First-principles data

r2SCAN+rVV10 shifted to the HSE06 gap predicts that NaTh2P3 in Immm has a theoretical blueshift of the absorption onset from the bandgap of 0.39 eV, a direct absorption onset at α = 10 μm⁻¹ of 1.67 eV, an optical absorption coefficient for vertical transitions at a wavelength of 589 nm of 27 per μm and an ideal solar cell efficiency for a 0.5 μm thick absorber with direct absorption only of 18.6 %.
r2SCAN meta-GGA predicts that TaVW in Imma (remark: metallic, and in good metals electrons carry most of the heat) has a bulk modulus divided by modulus of rigidity of 2.36, a longitudinal acoustic velocity of 5.16 km s⁻¹, a shear wave velocity of 2.69 km s⁻¹, an average sound velocity of 3.01 km s⁻¹, a Debye temperature (ΘD) of 355 K and a lower limit of lattice thermal conductivity of 0.92 W/(m K).